DFT results

HSE06 ΔSCF on r2SCAN geometries predicts that an O atom (neighbours Zn at 1.87 Å (which has 4 O), Zn at 1.99 Å (5 O), In at 2.02 Å (5 O); 3.66 Å from the defect) at an O vacancy holding one H (charge -1; as H on metal; the missing O was bonded to 1 Ga and 2 Zn; nearest metals Zn at 1.8 Å, Zn at 2.5 Å, Ga at 2.7 Å, Zn at 3.4 Å and Ga at 3.8 Å) in amorphous InGaZnO4 of low density (5.53 g/cm³) (remark: not checked against measurements; a learned potential made the glass; metals trap two of the electrons, and in HSE06 such forms are almost never as stable as charge +1; without the cell's charged background, about 0.2 eV higher per unit of positive charge) has a XPS chemical shift ΔE_b of the O 1s level relative to its mean in the defect-free film of -1.07 eV.